Crystal, Space group, System, Theory, Total spin-up minus spin-down population of the Hf atoms [electrons], Total spin-up minus spin-down population of the O atoms [electrons], Total spin-up minus spin-down population of the W atoms [electrons]
monoclinic HfO₂, "P2₁/c, monoclinic", "W interstitial (Wᵢ), spin-1/2 center with charge +1 and roughly C1 symmetry", PBEsol on HSE06 geometries, 0.10, 0.27, 0.63